{"formula": "CH3C(CH2)OH adsorbed on Al-terminated NiAl(100)", "xc": "rev-vdW-DF2", "shortest C-Al distance (adsorbate C, surface Al) [angstrom]": 2.05, "shortest O-Al distance (adsorbate O, surface Al) [angstrom]": 1.93, "d_max(C-C) within the adsorbate [angstrom]": 1.54, "C–O bond distance in the adsorbate [angstrom]": 1.55}
{"formula": "CH3CHCH3 adsorbed on Al-terminated Ni2Al3(10-11)", "xc": "rev-vdW-DF2", "shortest C-Al distance (adsorbate C, surface Al) [angstrom]": 2.04, "intramolecular C–C bond length of the adsorbed species [angstrom]": 1.53}